r2SCAN+rVV10 run on VO₂F (Pnma) finished: distance to the next valence band = 0.00 eV
r2SCAN run on Ra₃MgTa₂O₉ (P-3m1) finished: distance to the next valence band = 0.00 eV
r2SCAN+rVV10 run on K₂TeSe₄ (C2/m) finished: distance to the next valence band = 0.66 eV
r2SCAN run on SrZnO₂ (P3₁21) finished: distance to the next valence band = 0.00 eV
r2SCAN run on CsPN2 (C2/c) finished: distance to the next valence band = 1.28 eV
r2SCAN run on LaZnF₅ (C2/c) finished: distance to the next valence band = 0.40 eV
r2SCAN run on CsK₃Bi₂O₅ (Cm) finished: distance to the next valence band = 0.22 eV
r2SCAN+rVV10 run on K2SnAs2Se6 (P-3) finished: distance to the next valence band = 0.08 eV
r2SCAN run on SrAgScSe₃ (P2₁/m) finished: distance to the next valence band = 0.27 eV
r2SCAN run on Na₂CaTiO₄ (I-42m) finished: distance to the next valence band = 0.00 eV
r2SCAN run on tavorite-type LiAl(PO₄)F finished: distance to the next valence band = 0.16 eV
r2SCAN run on CaMg₃SiN₄ (I4₁/a) finished: distance to the next valence band = 0.00 eV
r2SCAN run on Ge₃Ir₂Te₃ (R-3) finished: distance to the next valence band = 0.83 eV
r2SCAN+rVV10 run on C18H14F4I2N4 (C2/m) finished: distance to the next valence band = 0.06 eV
r2SCAN+rVV10 run on TlErSnCl₆ (P312) finished: distance to the next valence band = 0.80 eV
r2SCAN+rVV10 run on Rb₂LiDyCl₆ (P2₁/c) finished: distance to the next valence band = 0.00 eV
r2SCAN+rVV10 run on C₁₂H₁₂N₂O₄ (P-1) finished: distance to the next valence band = 0.17 eV
r2SCAN run on RbNa₂SbF₆ (R3) finished: distance to the next valence band = 1.92 eV
r2SCAN+rVV10 run on Na2DyTmSe4 (P2/m) finished: distance to the next valence band = 0.00 eV
r2SCAN run on Rb₂Cu₂TiS₄ (P4₂/mcm) finished: distance to the next valence band = 0.00 eV
r2SCAN+rVV10 run on (NH4)2SnF6 (P-3m1) finished: distance to the next valence band = 0.00 eV
r2SCAN+rVV10 run on Ba₅In₄Te₄S₇ (Imm2) finished: distance to the next valence band = 0.29 eV
r2SCAN run on ordered KHg₀.₅Cd₀.₅F₃ (P2₁/c) finished: distance to the next valence band = 0.00 eV
r2SCAN run on BaAl₂Si₂O₈ (P-3) finished: distance to the next valence band = 0.00 eV